Simulation summary

Within r2SCAN with HSE06 band edges, a TiPt8 contact on GaN(000-1) (remark: this method failed its lab check) is found to have a ΦBn of 0.46 eV and a ΦBp of 2.69 eV.
Within r2SCAN+rVV10 with HSE06 band edges, ZrMo2(110)/BP(110) (remark: this method failed a lab check: a barrier's change between two metals on one substrate) is found to have a ΦBn of 0.73 eV and a ΦBp of 1.22 eV.
Within r2SCAN+rVV10 with HSE06 band edges, Ni5Ge3(100)/KDyS2(0001) (remark: this method failed a lab check: a barrier's change between two metals on one substrate; 4f levels left out) is found to have a ΦBn of 2.88 eV and a ΦBp of 0.28 eV.
a Zr contact on GaAs(110) was studied in r2SCAN with HSE06 band edges (remark: this method failed a lab check: a barrier's change between two contacts on one III–V crystal; this method failed a lab check: a barrier's change between two nitrides or other such compounds on Si or Ge), where its ΦBn equals 0.48 eV and its ΦBp equals 0.74 eV. As measured, Zr on GaAs has a Schottky barrier for electrons of 0.77 eV (film, 1e+16 carriers per cm³, MOCVD-grown GaAs, metal deposited in UHV, I-V).
Within r2SCAN with HSE06 band edges, a Ti2Pd contact on Si(100) (remark: this method failed its lab check) is found to have a ΦBn of 0.34 eV and a ΦBp of 0.78 eV.
Within r2SCAN+rVV10 with HSE06 band edges, Be(0001) on AlN(10−10) (wurtzite structure) is found to have a ΦBn of 3.13 eV.
Within r2SCAN+rVV10 with HSE06 band edges, ThSe(100)/BaZrN2(001) (remark: this method failed a lab check: a barrier's change between two metals on one substrate) is found to have a ΦBn of -0.53 eV and a ΦBp of 2.51 eV.
Within r2SCAN+rVV10 with HSE06 band edges, HfSiS(001)/cubic ZnS(100) (remark: this method failed a lab check: a barrier's change between two metals on one substrate) is found to have a ΦBn of 2.57 eV and a ΦBp of 0.83 eV.